DFT results

Compound	Space group	Case	Theory	Remark	Ionization energy from the highest occupied level [eV]
LiF	Fm-3m	(210) surface, 16.1 Å slab, relaxed in the 1×1 cell, cut between atomic planes 0.89 Å apart, with Li and F outermost on both sides	r2SCAN	may be a surface state	8.12